Simulation summary

a-InGaZnO (In:Ga:Zn = 2:1:3), O atom (bonded to 1 Ga and 3 Zn; 3.04 Å from the defect) at an O vacancy (charge 0; the missing O was bonded to 1 In and 2 Zn; nearest metals Zn at 1.2 Å, In at 1.8 Å, Zn at 2.5 Å, Zn at 3.3 Å and Zn at 3.3 Å) by LAK on r²SCAN geometries (remark: such values missed their lab check; a learned potential made the glass) → quadrupole coupling C_Q of ¹⁷O -2.61 MHz
amorphous In-Ga-O with In:Ga = 2:1, O atom (bonded to 3 In and 1 Ga at 1.90 to 2.30 Å), defect-free, quenched sample 5 by HSE06 on r²SCAN geometries (remark: such values missed their lab check; a learned potential made the glass) → quadrupole coupling C_Q of ¹⁷O 3.35 MHz
amorphous In2O3, O atom (bonded to 3 In; 3.58 Å from the defect) at an O vacancy with one H 2.8 Å away (charge -1; as H on metal; the missing O was bonded to 4 In; the metals nearest to the vacant site are In at 1.8 Å, In at 2.1 Å, In at 2.1 Å, In at 2.6 Å and In at 3.7 Å) by LAK on r²SCAN geometries (remark: such values missed their lab check; a learned potential made the glass; it may ionize in a larger cell; metals trap two of the electrons, and in HSE06 such forms are almost never as stable as charge +1) → quadrupole coupling C_Q of ¹⁷O 5.26 MHz
amorphous In-Ga-Zn oxide (In:Ga:Zn = 3:2:1), O atom (bonded to 2 In and 2 Zn at 1.93 to 2.22 Å), defect-free, quenched sample 4 by HSE06 on r²SCAN geometries (remark: such values missed their lab check; a learned potential made the glass) → quadrupole coupling C_Q of ¹⁷O 2.63 MHz